Simulation summary

PBE+D3(BJ) run on MoNbSe4 (space group P-6m2) finished: density of states within about 0.2 eV of the Fermi level = 0.464 states/eV per atom
GFN1-xTB (tight binding) run on AgCuCl2 (space group P3m1, No. 156), +3.6% biaxial strain in the (0001) plane, other dimensions held finished: theoretical smallest direct gap = 1.717 eV
DFT-PBEsol run on MgAl (space group R-3m, No. 166), +1% uniaxial strain along [1-100] finished: density of states within about 0.2 eV of the Fermi level = 0.411 states/eV per atom, mean Fermi velocity = 11.81 10⁵ m/s, energy relative to the unstrained cell = 0.463 meV/atom, uniaxial stress, positive in tension = 0.817 GPa
rSCAN run on VHfTaC3 (space group P-3m1, No. 164) (remark: doubtful: it includes the strain energy of another functional's geometry) finished: formation energy = -0.8 eV/atom
DFT-PBE run on In8N7As (space group Cm, No. 8) finished: formation energy = 0.2 eV/atom
DFT-PBE run on Be12Zr (space group I4/mmm, No. 139) finished: density of states within about 0.4 eV of the Fermi level = 0.186 states/eV per atom
EAM (force field) run on Ta2Co (space group I4/mcm, No. 140), -1% biaxial strain in the (001) plane finished: energy relative to the unstrained cell = 2.402 meV/atom, mean in-plane stress, positive in tension = -2.450 GPa
DFT-PBE run on Hf2Zr2C3N (space group R-3m, No. 166), -2.4% biaxial strain in the (0001) plane finished: density of states within about 0.2 eV of the Fermi level = 0.159 states/eV per atom, energy relative to the unstrained cell = 25.32 meV/atom, mean in-plane stress, positive in tension = -13.73 GPa